{"compound": "one Cl₂ molecule on a suspended 1H-MoS₂ monolayer with a MoS₆ vacancy (one Mo plus its six S neighbours)", "system": "dissociative adsorption, chemisorbed", "method": "r2SCAN+rVV10", "remark": "one such state, which may not be the lowest", "center-of-mass height h_COM measured from the sheet midplane [angstrom]": 0.00, "lateral offset d∥ of the centre of mass relative to the defect centre [angstrom]": 0.75, "Bader charge of the molecule's atoms together [e]": -1.10, "d_min(Cl_mol–Mo_sheet) [angstrom]": 2.38, "Cl-Cl distance between the molecule's formerly bonded atoms [Å]": 3.436, "maximum atomic displacement in the sheet [angstrom]": 0.30}